Compound, Symmetry, Theory, Result, lab value
VO(OH)2, C2/c, r2SCAN, density 3.30 g/cm³; energy above competing phases 7 meV/atom; cohesive energy 4.81 eV/atom, "density 3.24 g/cm³ (duttonite, calculated from X-ray cell)"
Re3AsS3, R-3, r2SCAN, density 9.07 g/cm³; cohesive energy 5.35 eV/atom, -
1T-CCl2Lu2, No. 164, r²SCAN+rVV10, density 7.16 g/cm³; energy above competing phases -50 meV/atom; cohesive energy 5.78 eV/atom, -
ZnIn2Te4, I-4, r2SCAN, density 5.56 g/cm³; energy above competing phases -16 meV/atom; cohesive energy 2.70 eV/atom, density 5.83 g/cm³ (defect chalcopyrite)
Pb3HgBr6, P21/m, r²SCAN+rVV10, density 6.92 g/cm³; energy above competing phases 40 meV/atom, -
hexagonal AlAuLa, No. 194, r2SCAN, density 8.34 g/cm³; energy above competing phases 30 meV/atom; cohesive energy 4.44 eV/atom; states at Fermi level 0.54 per eV per atom, -
trigonal Ge5SnTe3, No. 156, r²SCAN+rVV10, density 5.80 g/cm³; energy above competing phases 94 meV/atom; cohesive energy 3.47 eV/atom; states at Fermi level 0.12 per eV per atom, -
tetragonal MgNiO2, No. 123, r²SCAN+U+rVV10, density 5.24 g/cm³; energy above competing phases -4 meV/atom, -